r²SCAN run on Zr2Cu2Si2AsP (P4mm) finished: DOS within ~0.4 eV of EF = 0.177 states/eV per atom
GGA-PBEsol run on Ta₃V₂CN₄ (No. 187), neutral C vacancy (Vac(C)), 40-atom cell finished: DOS within ~0.4 eV of EF = 0.374 states/eV per atom